[DFT-PBE] MnP-type palladium monosilicide (space group Pnma): electronic DOS in a window of about ±0.4 eV centered on the Fermi energy = 0.262 states/eV per atom
[DFT (LDA)] rhombohedral arsenous iodide (space group R-3): elastic stiffness c33 = 44.89 GPa, elastic stiffness c44 = 14.15 GPa, Poisson's ratio ν_H in the Hill approximation = 0.274
[MACE-MPA-0+D3(BJ) (machine-learned potential)] monoclinic BiSbSeTe2 (space group P21/m) (remark: without LO-TO splitting): highest phonon wavenumber at q = 0 (without LO–TO splitting) = 174 cm^-1
[PBE+D4] monoclinic gallium monotelluride (space group C2/m): computed band gap = 0.78 eV [expt.: band gap 1.8 eV (monoclinic, direct)]
[HSE06@PBE] Ga3PAs2 (space group I-4m2), (100) surface, 5.9 Å film: computed band gap = 0.79 eV
[DFT (r2SCAN)] TaW (space group Cmme), (010) surface, 4.6 Å film: E_vac − E_F = 4.70 eV
[DFT-PBEsol] Ta2VSi6 (space group C222), (001) surface, 6.5 Å film: computed band gap = 0.00 eV
[rev-vdW-DF2] hexagonal MoSeTe (space group P-6m2), P atom occupying a Se lattice site, under -2.4% of biaxial strain in the (0001) plane, 25% P: a = 3.334 Å, lattice parameter c = 13.43 Å, ⟨d_NN⟩ (dopant site, 3-fold coordination) = 2.409 Å, ΔV_atom/V_atom = -2.028 %